compound & symmetry & theory & result & observed \\
\hline
LiV3O6 & C2, no. 5 & r²SCAN & ρ 4.45 g/cm^3; E_coh 5.86 eV atom⁻¹; DOS(E_F) 0.173 per eV per atom & - \\
Na2MgFeH6 & P-3m1, no. 164 & r²SCAN & ρ 1.95 g/cm^3; decomposition energy (negative if stable) 3 meV per atom; E_coh 2.52 eV atom⁻¹ & - \\
CuVF7 & P21/m, no. 11 & r2SCAN+U & ρ 3.31 g/cm^3; decomposition energy (negative if stable) 21 meV per atom & - \\
NaMn2H3O & I-4m2, no. 119 & r²SCAN & ρ 3.31 g/cm^3; E_coh 3.08 eV atom⁻¹ & - \\
Cs3H2 & R32 & r²SCAN & ρ 3.05 g/cm^3; E_coh 1.50 eV atom⁻¹ & - \\
strontium metaphosphate & C2, no. 5 & r²SCAN & ρ 3.20 g/cm^3; decomposition energy (negative if stable) 45 meV per atom; E_coh 5.54 eV atom⁻¹ & SrP2O6 (amorphous): density 3.2 g/cm³ (metaphosphate glass) \\
BaZn8 & Fm-3m & r²SCAN & ρ 6.50 g/cm^3; E_coh 1.66 eV atom⁻¹; DOS(E_F) 0.43 per eV per atom & - \\
CdThF6 & Pmma, no. 51 & r²SCAN & ρ 7.66 g/cm^3; E_coh 5.23 eV atom⁻¹ & - \\